DD-r2SCANH predicts that NaF (space group P63/mmc) has a minimum direct energy gap less the fundamental gap with the dielectric-dependent hybrid DD-r²SCANH of 0.00 eV. r2SCAN+U predicts that Sr2Fe2GeO7 (space group P2_1) has a bulk modulus of 85 GPa.